| formula | symmetry | method | remark | result |
|---|---|---|---|---|
| Sc<sub>4</sub>InAl | P-6m2 | DFT-r2SCAN | metallic, and in good metals electrons carry most of the heat | electronic thermal conductivity κ<sub>e</sub> at room temperature estimated using the Wiedemann-Franz law 9.9 W/(m·K); bulk modulus divided by modulus of rigidity 1.58; longitudinal wave speed c<sub>L</sub> 5.76 km s⁻¹; transverse elastic wave velocity v<sub>t</sub> 3.38 km s⁻¹; mean sound velocity v<sub>m</sub> 3.74 km s⁻¹; T<sub>D</sub> 396 K; glass limit of κ<sub>lat</sub> 0.88 W/(m·K) |
| Sc<sub>2</sub>RhCuGa<sub>4</sub> | Amm2 | DFT-r2SCAN | metallic, and in good metals electrons carry most of the heat | electronic thermal conductivity κ<sub>e</sub> at room temperature estimated using the Wiedemann-Franz law 25 W/(m·K); bulk modulus divided by modulus of rigidity 1.95; longitudinal wave speed c<sub>L</sub> 5.38 km s⁻¹; transverse elastic wave velocity v<sub>t</sub> 2.97 km s⁻¹; mean sound velocity v<sub>m</sub> 3.31 km s⁻¹; T<sub>D</sub> 389 K; glass limit of κ<sub>lat</sub> 0.98 W/(m·K) |
| Nb<sub>5</sub>S<sub>4</sub> | I4/m | DFT-r2SCAN | metallic, and in good metals electrons carry most of the heat | electronic thermal conductivity κ<sub>e</sub> at room temperature estimated using the Wiedemann-Franz law 7.2 W/(m·K); bulk modulus divided by modulus of rigidity 2.17; longitudinal wave speed c<sub>L</sub> 6.03 km s⁻¹; transverse elastic wave velocity v<sub>t</sub> 3.22 km s⁻¹; mean sound velocity v<sub>m</sub> 3.60 km s⁻¹; T<sub>D</sub> 414 K; glass limit of κ<sub>lat</sub> 1.0 W/(m·K) |
| Pt5TlSi | P4/mmm | DFT-r2SCAN | metallic, and in good metals electrons carry most of the heat | electronic thermal conductivity κ<sub>e</sub> at room temperature estimated using the Wiedemann-Franz law 41 W/(m·K); bulk modulus divided by modulus of rigidity 3.43; longitudinal wave speed c<sub>L</sub> 4.04 km s⁻¹; transverse elastic wave velocity v<sub>t</sub> 1.85 km s⁻¹; mean sound velocity v<sub>m</sub> 2.09 km s⁻¹; T<sub>D</sub> 245 K; glass limit of κ<sub>lat</sub> 0.67 W/(m·K) |
| Zr<sub>2</sub>TaC<sub>3</sub> | I4/mmm | DFT-r2SCAN | metallic, and in good metals electrons carry most of the heat | electronic thermal conductivity κ<sub>e</sub> at room temperature estimated using the Wiedemann-Franz law 38 W/(m·K); bulk modulus divided by modulus of rigidity 1.30; longitudinal wave speed c<sub>L</sub> 7.70 km s⁻¹; transverse elastic wave velocity v<sub>t</sub> 4.74 km s⁻¹; mean sound velocity v<sub>m</sub> 5.23 km s⁻¹; T<sub>D</sub> 674 K; glass limit of κ<sub>lat</sub> 1.8 W/(m·K) |
| BaSr<sub>2</sub>Zn | P4mm | DFT-r2SCAN | metallic, and in good metals electrons carry most of the heat | electronic thermal conductivity κ<sub>e</sub> at room temperature estimated using the Wiedemann-Franz law 16 W/(m·K); bulk modulus divided by modulus of rigidity 1.52; longitudinal wave speed c<sub>L</sub> 2.89 km s⁻¹; transverse elastic wave velocity v<sub>t</sub> 1.71 km s⁻¹; mean sound velocity v<sub>m</sub> 1.90 km s⁻¹; T<sub>D</sub> 159 K; glass limit of κ<sub>lat</sub> 0.28 W/(m·K) |
| Nb<sub>2</sub>Ge | I4/mcm | DFT-r2SCAN | metallic, and in good metals electrons carry most of the heat | electronic thermal conductivity κ<sub>e</sub> at room temperature estimated using the Wiedemann-Franz law 11 W/(m·K); bulk modulus divided by modulus of rigidity 2.00; longitudinal wave speed c<sub>L</sub> 6.12 km s⁻¹; transverse elastic wave velocity v<sub>t</sub> 3.35 km s⁻¹; mean sound velocity v<sub>m</sub> 3.73 km s⁻¹; T<sub>D</sub> 432 K; glass limit of κ<sub>lat</sub> 1.1 W/(m·K) |
| 1T-Ta<sub>2</sub>CS<sub>2</sub> | - | r2SCAN+rVV10 | metallic, and in good metals electrons carry most of the heat | κ<sub>e</sub> at room temperature (Wiedemann–Franz, PBEsol+SOC) 16 W/(m·K); bulk modulus divided by modulus of rigidity 1.50; longitudinal wave speed c<sub>L</sub> 4.02 km s⁻¹; transverse elastic wave velocity v<sub>t</sub> 2.39 km s⁻¹; mean sound velocity v<sub>m</sub> 2.64 km s⁻¹; T<sub>D</sub> 312 K; glass limit of κ<sub>lat</sub> 0.77 W/(m·K) |